Computed values

bare W(110) versus amorphous Si3N4 with surface densities of 4.3 nm⁻² NH2 and 4.3 nm⁻² NH, initial uptake of tetrakis(dimethylamido)hafnium after the inhibitor CF3COOH (100 Pa; a layer with a one-molecule gap in each cell wherever it stays), precursor at 10 Pa | transition-state theory on rev-vdW-DF2//r2SCAN+rVV10 (no better than guessing on published processes) (remark: this method missed its lab check on sticking probabilities; first steps on ideal surfaces, not a film's selectivity; one patch of a glass that a learned potential made; the slab has a lower form; this approach missed its lab check on selectivity; uptake on Si3N4 is rough; uptake on W(110) is rough) | log10 of the uptake rate on W(110) over that on Si3N4 (150 °C): 12.8 | log10 of the uptake rate on W(110) over that on Si3N4 (250 °C): 12.0 | log10 of the uptake rate on W(110) over that on Si3N4 (350 °C): 10.3